Calculated properties

Formula	Space group	System	Functional	Result
TlIn5S8	Cm	-	r2SCAN	CBM effective mass 0.59 m_0
intermetallic NiCu5Zn6	No. 65	-	r2SCAN	ρλ along the worst axis 8.66 ×10⁻¹⁶ Ω m²
potassium silver magnesium chloride (K2Ag2MgCl6)	No. 166	-	r2SCAN+rVV10 shifted to the HSE06 gap	n_⊥c (λ = 589 nm) 1.75; n_c(589 nm) 1.69
Ba2Pt3AuSi4	P-4m2	-	r2SCAN	G-modulus 41.8 GPa; elastic modulus (E) 110 GPa; negative ratio of transverse to axial strain 0.31; crystallographic density D_x 9.71 g/cc; inverse volume compressibility 95.6 GPa; universal elastic anisotropy (A_U) 0.85
barium silver arsenide (BaAgAs)	No. 187	-	r2SCAN+rVV10	Ba 5p PDOS per atom integrated over occupied states 6.0; centroid of the occupied Ba 5p PDOS (E_VBM = 0) -13.88 eV; Ag 4d PDOS per atom integrated over occupied states 9.8; centroid of the occupied Ag 4d PDOS (E_VBM = 0) -5.21 eV; As 4s PDOS per atom integrated over occupied states 1.8; centroid of the occupied As 4s PDOS (E_VBM = 0) -10.69 eV
Pd6Ge2S	P-62m	-	r2SCAN	ΔH_f -0.38 eV/atom
barium gallium germanide (Ba2Ga2Ge)	No. 12	-	r2SCAN	average Bader charge of Ba 1.17 e; average Bader charge of Ga -0.66 e; average Bader charge of Ge -1.04 e
intermetallic CaMg3Au2	No. 26	-	r2SCAN	distance between the nearest magnesium and gold atoms 2.68 Å; distance between the nearest calcium and gold atoms 3.02 Å
intermetallic Y3Mn2Ni7	No. 166	-	r2SCAN	density of states at the Fermi energy 0.55 per eV per atom
intermetallic CsKSn2Bi2	No. 156	-	r2SCAN shifted to the HSE06 gap + SOC	zero-frequency electronic refractive index 4.25; optical dielectric constant 18.1; index of refraction at 589 nm 3.74; long-wavelength birefringence 0.891; birefringence at a wavelength of 589 nm 0.927; energy at which direct absorption first reaches 1 per micrometre 0.26 eV
CsBaCo2Br8	P-1	-	HSE06	computed E_g 1.15 eV
cesium lanthanum yttrium selenide (Cs2LaYSe4)	No. 10	-	r2SCAN+rVV10 shifted to the HSE06 gap	computed absorption threshold measured from the band-gap energy 0.37 eV; energy at which direct absorption first reaches 10 per micrometre 3.36 eV; coefficient of direct absorption for 589 nm light 0.00 per μm; ideal solar conversion efficiency of a 0.5 micron thick PV cell without phonon-assisted absorption 3.3 %
strontium lead tin selenide (Sr2Pb3SnSe6)	No. 12	-	r2SCAN+rVV10	distance between the nearest tin and selenium atoms 3.03 Å; distance between the nearest lead and selenium atoms 3.07 Å; distance between the nearest strontium and selenium atoms 3.07 Å
intermetallic TaRu2	No. 62	Ru-99 Moessbauer spectrometry	r2SCAN	average isomer shift relative to Ru metal -0.08 mm/s
cesium indium tin fluoride (CsInSn2F8)	No. 2	-	r2SCAN	atomic volume 18.8 Å³ per atom
Ga2SnF8	P-3m1	-	r2SCAN	EFG V_zz (Ga) 4.08 ×10²¹ V/m²; (V_xx − V_yy)/V_zz at the Ga site 0.00; magnitude of C_Q(Ga) 16.9 MHz; highest Ga NQR frequency 8.44 MHz; EFG V_zz (Sn) 7.86 ×10²¹ V/m²; (V_xx − V_yy)/V_zz at the Sn site 0.00